When the (100) surface of TiRh2Si in I4/mmm (7.8 Å film) is calculated with TM, the density of states within about 0.2 eV of the Fermi level is 0.641 states/eV per atom.
When Cr2 W3 (110) in P4/mmm (6.4 Å thick layer) is calculated with DFT-r2SCAN, the mean distance to the nearest neighbour is 2.558 Å, the distance between the film's outermost nuclei is 4.390 Å and the shortest distance between two atoms is 2.507 Å.